With PBEsol ΔSCF on r²SCAN+rVV10 geometries, we obtain for a surface Ir atom (bonded to 9 Ir, and to Cl of the adsorbate; 0.1 Å above the adsorbate-free surface's top heavy atom; one of 2 alike) beside intact adsorbed GaCl3 on bare Ir(111) (coverage 0.98 per nm²) (remark: its lab check passed, but had no case like this; at best metastable, as a reacted form is lower) a BE(Ir 4f7/2) relative to the Fermi edge with single-line experimental calibration of 60.61 eV and a ΔBE(Ir 4f7/2) vs. the substrate peak of -0.19 eV.